DFT results

## interstitial H near the interface of orthorhombic Hf0.5Zr0.5O2(100) on amorphous SiO2, 2.7 Å into the amorphous SiO2 from interface 2, bonded to 1 O at charge +1, bonded to 1 Si + 1 Zr at charge -1
hybrid DFT (HSE06) results
remark: one site in one model; one charge is only metastable; this method missed its lab check
transition level above valence band of orthorhombic Hf0.5Zr0.5O2 (+1/0): 6.54 eV
transition level below conduction band of orthorhombic Hf0.5Zr0.5O2 (+1/0): -0.97 eV
transition level above valence band of amorphous SiO2 (+1/0): 7.06 eV
transition level below conduction band of amorphous SiO2 (+1/0): 0.42 eV